DFT results

rhombohedral ScAu3Al7 [R-3c] / DFT (r2SCAN) / absorption cross section per particle volume (C_abs/V) for a small sphere immersed in water, 400 to 700 nm: 9.8 μm²/μm³ / absorption cross section per particle volume (C_abs/V) for a small sphere immersed in water, 700 to 1350 nm: 3.6 μm²/μm³
tetragonal Sn5Sb4Se [I4/mmm] / r²SCAN+rVV10 / absorption cross section per particle volume (C_abs/V) for a small sphere immersed in water, 400 to 700 nm: 7.7 μm²/μm³ / absorption cross section per particle volume (C_abs/V) for a small sphere immersed in water, 700 to 1350 nm: 2.4 μm²/μm³
tetragonal NbRh4Al5 [P4/mmm] / DFT (r2SCAN) / absorption cross section per particle volume (C_abs/V) for a small sphere immersed in water, 400 to 700 nm: 17 μm²/μm³ / absorption cross section per particle volume (C_abs/V) for a small sphere immersed in water, 700 to 1350 nm: 5.5 μm²/μm³
Sc5AgIn4 [P4/mmm] / DFT (r2SCAN) / absorption cross section per particle volume (C_abs/V) for a small sphere immersed in water, 400 to 700 nm: 17 μm²/μm³ / absorption cross section per particle volume (C_abs/V) for a small sphere immersed in water, 700 to 1350 nm: 6.5 μm²/μm³
Sr2Pd2Cu15 [R-3m] / DFT (r2SCAN) / absorption cross section per particle volume (C_abs/V) for a small sphere immersed in water, 400 to 700 nm: 21 μm²/μm³ / absorption cross section per particle volume (C_abs/V) for a small sphere immersed in water, 700 to 1350 nm: 4.5 μm²/μm³
tetragonal Ti3Pd12Ag [P4/mmm] / DFT (r2SCAN) / absorption cross section per particle volume (C_abs/V) for a small sphere immersed in water, 400 to 700 nm: 8.9 μm²/μm³ / absorption cross section per particle volume (C_abs/V) for a small sphere immersed in water, 700 to 1350 nm: 2.3 μm²/μm³
Fe2Zn [Cmcm] / DFT (r2SCAN) / absorption cross section per particle volume (C_abs/V) for a small sphere immersed in water, 400 to 700 nm: 16 μm²/μm³ / absorption cross section per particle volume (C_abs/V) for a small sphere immersed in water, 700 to 1350 nm: 5.8 μm²/μm³
hexagonal Y3NiIr2Al3 [P-62m] / DFT (r2SCAN) / absorption cross section per particle volume (C_abs/V) for a small sphere immersed in water, 400 to 700 nm: 13 μm²/μm³ / absorption cross section per particle volume (C_abs/V) for a small sphere immersed in water, 700 to 1350 nm: 4.9 μm²/μm³
Ir2In2B [Immm] / DFT (r2SCAN) / absorption cross section per particle volume (C_abs/V) for a small sphere immersed in water, 400 to 700 nm: 20 μm²/μm³ / absorption cross section per particle volume (C_abs/V) for a small sphere immersed in water, 700 to 1350 nm: 8.0 μm²/μm³
orthorhombic Sc3HfIr2 [Pmc21] / DFT (r2SCAN) / absorption cross section per particle volume (C_abs/V) for a small sphere immersed in water, 400 to 700 nm: 14 μm²/μm³ / absorption cross section per particle volume (C_abs/V) for a small sphere immersed in water, 700 to 1350 nm: 6.0 μm²/μm³
rhombohedral Ca2S [R-3m] / r²SCAN+rVV10 / absorption cross section per particle volume (C_abs/V) for a small sphere immersed in water, 400 to 700 nm: 25 μm²/μm³ / absorption cross section per particle volume (C_abs/V) for a small sphere immersed in water, 700 to 1350 nm: 23 μm²/μm³
tetragonal CeOs2Si2 [I4/mmm] / DFT (r2SCAN) / absorption cross section per particle volume (C_abs/V) for a small sphere immersed in water, 400 to 700 nm: 16 μm²/μm³ / absorption cross section per particle volume (C_abs/V) for a small sphere immersed in water, 700 to 1350 nm: 6.1 μm²/μm³